Q: What does rev-vdW-DF2 give for Ir(111) with adsorbed NH and no other surface species or termination layer (coverage 0.98 per nm², intact) (remark: the same calculation in r2SCAN+rVV10 missed its lab check)?
A: The adsorption energy, negative when adsorption is favourable is -4.70 eV.

Q: What does RPBE//rev-vdW-DF2 give for the reaction W(OH)Cl4* → WCl4* + OH* on W(110) (remark: this method puts whole depositions too far uphill)?
A: The reaction energy at infinite separation of the adsorbed species is -0.32 eV.

Q: What does r²SCAN give for the 8 O atoms (those within 4 Å of the defect) at an O vacancy (charge 0; the missing O was bonded to 2 In and 1 Ga; nearest metals Ga at 1.6 Å, In at 1.8 Å, In at 2.4 Å, Ga at 3.4 Å and In at 3.6 Å) in low-density a-InGaZnO$_4$ model with ρ = 4.75 g·cm⁻³ (remark: not checked against measurements; a learned potential made the glass)?
A: The mean O 1s ΔBE (initial state, same atoms, defective minus defect-free) is 0.06 eV.

Q: What does RPBE-D3//r2SCAN+rVV10 give for SiH3(NMe2) adsorbed on bare wurtzite ZnO(10-10) (coverage 0.75 per nm², reacted: split into SiC2H8N (on O and Zn) and H (on Zn), 1 Si-H bond opened) (remark: not checked against measurements; other products may be lower)?
A: The adsorption energy of the reacted state relative to the gas-phase molecule (negative if exothermic) is -2.61 eV.

Task: estimate the r2SCAN+rVV10 result for GaN (wurtzite), Lu content 33.3% of cation sites ((0001) film at -2% biaxial strain, one quasi-random Ga32Lu16N48 cell).
Answer: mean Bader net atomic charge on gallium 1.63 e, mean Bader net atomic charge on lutetium 1.93 e and mean Bader net atomic charge on nitrogen -1.73 e

Task: estimate the HSE06 + one-dimensional multiphonon theory result for the Li$_\text{i}$ defect in monoclinic HfO$_2$ (net spin 1 μB at charge 0 and 0 μB at charge -1) (remark: one charge is never the lowest (negative U); near or past the s-wave limit, so it only shows fast capture; such values missed their lab check badly, and real capture can be far faster).
Answer: direct multiphonon electron capture cross-section at 300 K, charge state 0 2.9e-15 cm², direct multiphonon electron capture cross-section at 150 K, charge state 0 2.4e-15 cm², direct multiphonon electron capture cross-section at 450 K, charge state 0 3.4e-15 cm², electron capture coefficient C$_n$ at 300 K by direct multiphonon capture, initial charge state 0 2.7e-08 cm³/s and apparent activation energy for thermally activated electron capture, from σ$_n$(T) near 300 K, capture at charge 0 0.01 eV

Q: What does PBEsol + Boltzmann transport with a constant mean free path give for filled skutterudite LaOs$_4$P$_{12}$ (space group Im$\bar{3}$) (r2SCAN structure) (remark: the same calculation in r2SCAN missed its lab check)?
A: The low-field Hall coefficient R$_0$ at T = 295 K is 9.08 ×10⁻¹⁰ m³/C.

Q: What does transition-state theory on rev-vdW-DF2//r2SCAN+rVV10 give for MoO2Cl2 adsorbed on a full inhibitor layer of tris(dimethylamino)(methyl)silane (bound by SiMe(NMe2)3 + H* → SiC5H15N2* + C2H7N; 1.4 per nm²) on amorphous SiO$_2$ with 4.1 OH/nm² (1.45 nm² cell, gas at 10 Pa) (remark: not checked against measurements; one patch of a glass that a learned potential made; the slab has a lower form; with estimated vibrations)?
A: The log10 of the fractional coverage of physisorbed or chemisorbed intact molecules in equilibrium with the gas at 400 °C, not counting reactions is -10.7.

Q: What does a collision-limit estimate on ωB97M(2)//PBE0-D3(BJ) give for the gas-phase reaction Ru(CO)4(NMe3) → Ru(CO)3(NMe3) + CO (remark: not checked against measurements)?
A: The log10 of the upper-bound first-order rate constant (s⁻¹) in the high-pressure limit at 200 °C is 5.7, the log10 of the upper-bound first-order rate constant (s⁻¹) in the high-pressure limit at 300 °C is 8.0 and the log10 of the upper-bound first-order rate constant (s⁻¹) in the high-pressure limit at 400 °C is 9.6.

Task: estimate the PBEsol on rescaled r2SCAN geometries result for a freestanding NW (wire axis ∥ [110], D = 1.46 nm) of cubic NiAl (space group Pm$\bar{3}$m) (58 atoms per repeat, as Al29Ni29) (remark: this method missed its lab check on elements' work functions).
Answer: Φ 4.40 eV

Task: estimate the PBEsol ΔSCF on r2SCAN+rVV10 geometries result for a Cl atom (in Cl4W; bonded to W, and to Ru of the surface; one of 3 alike) of the adsorbed product of the step WCl5 → WCl4* + Cl* on pristine ruthenium (0001) substrate (coverage 0.99 per nm²) (remark: its lab check passed, but had no case like this; the product may have lower forms).
Answer: Cl 2p3/2 XPS peak position on a Fermi-referenced binding-energy scale calibrated with one measured line 198.95 eV

Q: What does harmonic transition-state theory on RPBE//rev-vdW-DF2 give for the CH$_3$CHCCCH$_2$* → CH$_3$CCCCH$_2$* + H* step on ruthenium/silicon-terminated CsCl-type RuSi(110)?
A: The log10(k$_f$/s⁻¹) at 200 °C is 1.4, the log10(k$_f$/s⁻¹) at 300 °C is 3.5, the log10(k$_f$/s⁻¹) at 400 °C is 4.9, the log10 of the reverse reaction rate per site in s⁻¹ at unit coverages and 300 °C is 11.0 and the log10 of the reactive uptake coefficient per gas-surface collision at T = 300 °C is -8.2.

Task: estimate the r²SCAN result for a Ga atom (with a share of the trapped electrons; neighbours O at 1.87, 1.89 and 1.95 Å; nearest metal Zn at 2.57 Å; 1.38 Å from the defect) at an O vacancy (charge 0; the missing O was bonded to 1 In, 1 Ga and 2 Zn; nearest metals Ga at 1.4 Å, Zn at 1.4 Å, In at 2.5 Å, Zn at 2.7 Å and Zn at 3.4 Å) in amorphous In-Ga-Zn-O (In:Ga:Zn = 1:3:2) (remark: not checked against measurements; a learned potential made the glass; with the core hole its sign may differ).
Answer: initial-state Ga 1s core-level binding energy shift relative to the Ga average in the defect-free film -0.12 eV and initial-state ΔBE(Ga 1s) vs. the same atom without the defect 0.14 eV

Task: estimate the r2SCAN+rVV10 with HSE06 band edges result for interstitial P in 2H-MoS2 (space group P63/mmc) (in the growth that favours it most, with chemical potentials relative to the elements of 0 eV for P) (remark: a lower state may be missing; not checked against measurements).
Answer: defect formation energy ΔH$_D$,q (q = +1, E$_F$ = E$_V$) 3.56 eV, defect formation energy ΔH$_D$,q (q = -1, E$_F$ = E$_V$) 3.63 eV and midgap formation energy 2.89 eV

Q: What does HSE06 ΔSCF on r2SCAN geometries give for an In atom (with a share of the trapped electrons; neighbours O at 2.07, 2.14 and 2.23 Å; nearest metal Zn at 2.59 Å; 2.91 Å from the defect) at interstitial H (charge -1; as a hydroxyl; nearest metals Zn at 2.4 Å, Zn at 2.7 Å, In at 2.7 Å, In at 2.7 Å and In at 2.8 Å) in amorphous In-Ga-Zn-O (In:Ga:Zn = 1:3:6) (remark: not checked against measurements; a learned potential made the glass; metals trap two of the electrons, and in HSE06 such forms are almost never as stable as charge +1; includes a lasting rearrangement of the glass; without the cell's charged background, about 0.2 eV higher per unit of positive charge)?
A: The core-electron binding energy shift ΔCEBE of In 3d from the In mean in the defect-free film is -0.06 eV.

Task: estimate the optB88-vdW//rev-vdW-DF2 result for the orthorhombic ZrSi$_2$ (021) surface (space group Cmcm) (outer planes as cut: Zr/Zr/Si/Si at depths of 0.0/0.3/0.9/1.3 Å, axes: 3.7 × 14.8 × 3.7 Å) (remark: not checked against measurements).
Answer: work function 3.32 eV
In experiments on ZrSi2 (Cmcm), the work function is 3.95 eV.

Task: estimate the r2SCAN ΔSCF on r2SCAN+rVV10 geometries result for a B atom (bonded to 4 H and B, and to 2 Ni of the surface) of intact adsorbed B2H6 on pristine NiSi(010) in the Pnma setting with b as the smallest lattice parameter (coverage 0.89 per nm²) (remark: its lab check passed, but had no case like this; the thin slab distorts; the surface is metastable, as it has a lower form; at best metastable, as a reacted form is lower; a bond of the surface opens).
Answer: B 1s XPS peak position on a Fermi-referenced binding-energy scale calibrated with one measured line 190.40 eV

Task: estimate the rev-vdW-DF2 result for a 5-layer stack of BN in Ab Ca Bc Ca Ab stacking (sites lettered from the bottom, anions in capitals) (remark: not checked against measurements).
Answer: perpendicular separation of neighbouring atomic planes across the gap between layers 1 and 2 from the bottom 3.272 Å, perpendicular separation of neighbouring atomic planes across the gap between layers 2 and 3 from the bottom 3.258 Å, perpendicular separation of neighbouring atomic planes across the gap between layers 3 and 4 from the bottom 3.258 Å and perpendicular separation of neighbouring atomic planes across the gap between layers 4 and 5 from the bottom 3.272 Å

Q: What does r2SCAN+rVV10 give for Pca2₁ ZrO$_2$ with 6.25% Te on the cation sites (stress-free, one quasi-random Zr30Te2O64 cell)?
A: The crystal density is 6.089 g/cm^3 and the effective polar vibrational mode frequency is 303 cm-1.

Task: estimate the harmonic transition-state theory on r2SCAN+rVV10//rev-vdW-DF2 result for AlH(CH$_3$)Cl* dissociation into AlHCl* and CH$_3$* on the Al/Co-terminated CoAl(110) surface (remark: the same calculation in rev-vdW-DF2 missed its lab check on barriers; no saddle, as the path falls straight to the products; the slab's lower magnetic state isn't used).
Answer: log10(k$_f$/s⁻¹) at 200 °C 11.4, log10(k$_f$/s⁻¹) at 300 °C 11.5, log10(k$_f$/s⁻¹) at 400 °C 11.6, log10 of the reverse reaction rate per site in s⁻¹ at unit coverages and 300 °C 7.6 and log10 of the reactive uptake coefficient per gas-surface collision at T = 300 °C 0.0

Q: What does r2SCAN (VASP) give for Ge on Ga's site at the antiphase boundary on (110) in GaP (space group F-43m) (after sliding sideways from the ideal structure, charge +1)?
A: The Bader charge on Ge at the site closest to the fault plane is 0.4 e, the distance from Ge on the site closest to the fault plane to its nearest P neighbor is 2.343 Å, the distance of the Ge atom from its nominal position when occupying the site nearest the fault plane is 0.01 Å, the Bader charge on Ge in the bulk-like region far from the fault is 0.7 e, the minimum Ge–P distance far from the fault plane is 2.344 Å and the off-center displacement of Ge far from the fault is 0.01 Å.

Q: What does r2SCAN-D4//ωB97X-D3(BJ) give for the gas-phase dissociative electron attachment e⁻ + SnCl3(acac) → SnCl3 + acac⁻ (acac: acetylacetonato) (remark: not checked against measurements)?
A: The minimum energy thermochemically required for the reaction at 0 K is 0.28 eV.

Task: estimate the PBE0-D3(BJ)//ωB97X-D3(BJ) result for gaseous SOF3 (name: trifluorooxosulfur) (remark: this method's mean absolute error is over its lab check's limit).
Answer: adiabatic electron affinity 4.11 eV

Task: estimate the r²SCAN result for an O atom (bonded to 2 In and 1 Ga; 3.95 Å from the defect) at an O vacancy holding one H (charge +1; as H on metal; the missing O was bonded to 2 In and 1 Ga; nearest metals In at 1.8 Å, In at 2.0 Å, Ga at 2.8 Å, In at 3.6 Å and Ga at 3.7 Å) in amorphous InGaO_x (In/Ga = 1/1) (remark: not checked against measurements; a learned potential made the glass; includes a lasting rearrangement of the glass; without the cell's charged background, about 0.2 eV higher per unit of positive charge; with the core hole its sign may differ).
Answer: initial-state O 1s core-level binding energy shift relative to the O average in the defect-free film 0.04 eV and initial-state ΔBE(O 1s) vs. the same atom without the defect -0.34 eV

Task: estimate the HSE result for Sb_Se defect in a free-standing InSe monolayer (remark: a charge is only barely stable).
Answer: highest accessible stable charge state q 1 e and q$_{min}$ (stable charge states) -1 e

Q: What does r2SCAN+rVV10 give for Mo_3/β-Si$_3$N$_4$(0001) (bare surface) (lowest flat-lying form) (remark: the surface is metastable, as it has a lower form)?
A: The shortest Mo-Mo internuclear distance in the cluster is 2.41 Å, the d$_{min}$ to surface N is 1.97 Å, the Σq_Bader over the cluster atoms is 1.82 e, the μ$_{spin}$(cluster), Hirshfeld is 1.7 μB and the cluster–support adhesion energy, E$_{adh}$ (gas-phase cluster fixed in the adsorbed geometry as reference, positive for binding) is 12.03 eV.

Q: What does r²SCAN give for an In atom (neighbours O at 2.14, 2.17, 2.25, 2.27 and 2.64 Å; nearest metal Zn at 2.84 Å; 1.81 Å from the defect) with the most spin in its sphere at an O vacancy (charge +1; the missing O was bonded to 2 In and 1 Zn; nearest metals Zn at 1.7 Å, In at 1.8 Å, In at 2.3 Å, In at 3.3 Å and Zn at 3.6 Å) in amorphous InZnO_x (In/Zn = 1/2) (remark: not checked against measurements; a learned potential made the glass; this method's Ga and In couplings were 30 to 70% too small in two measured radicals; the isotropic part lacks core polarization; this form is never the stable one in HSE06)?
A: The isotropic ¹¹⁵In HFCC is 2048 MHz, the principal value of A(¹¹⁵In) with the smallest magnitude is 1977 MHz, the middle eigenvalue of the In-115 hyperfine matrix (ordered by magnitude) is 1981 MHz and the ¹¹⁵In hyperfine coupling tensor principal component (largest in magnitude) is 2187 MHz.

Q: What does HSE06-D3//r2SCAN+rVV10 give for SiH$_2$Cl$_2$ on dimer-reconstructed diamond(100) (2×1) with a single H on each dimer atom (coverage 0.99 per nm², intact) (remark: not checked against measurements)?
A: The adsorption energy, negative when adsorption is favourable is -0.36 eV.

Q: What does binary-encounter-Bethe (BEB) theory on Hartree-Fock orbitals with an ωB97M-V threshold give for gaseous MoHCl3 (name: trichlorohydridomolybdenum) (remark: not checked against measurements; Hartree-Fock's electronic state may differ from DFT's)?
A: The peak electron-impact total ionization cross section (TICS) is 13.6 Å² and the electron ionization (EI) cross-section peak energy is 73 eV.

Q: What does RPBE on rescaled rev-vdW-DF2 geometries give for substitutional Br at the Si site 5.4 Å below the Sc-terminated ScSi(010) surface (axes c < a < b) (remark: the same calculation in rev-vdW-DF2 missed its lab check on pure metals)?
A: The substitution energy of Br for Si (Br referenced to gas-phase HBr minus ½ H$_2$, Si to solid Si) is 1.98 eV.

Q: What does RPBE//r2SCAN+rVV10 give for the reaction PH2C(CH3)3(g) → PHC(CH3)3* + H* (dissociative adsorption) at the two atoms of one dimer (bare As and bare As) on c(4×4)β reconstruction of clean GaAs(001) (the dimer is the middle one of its block, 1.28 nm² cell) (remark: r2SCAN+rVV10 missed its lab check on barriers; other bonds change too)?
A: The reverse barrier is 0.45 eV.

Task: estimate the LAK on r2SCAN geometries result for an In atom (bonded to 5 O; 2.61 Å from the defect) at an O vacancy (charge +2; the missing O was bonded to 4 In; nearest metals In at 2.1 Å, In at 2.3 Å, In at 2.6 Å, In at 2.7 Å and Zn at 3.0 Å) in amorphous InZnO_x (In/Zn = 1/1) (remark: such values missed their lab check, which had only other elements; a learned potential made the glass; includes a lasting rearrangement of the glass).
Answer: C_Q (e²qQ/h) of ¹¹⁵In 209 MHz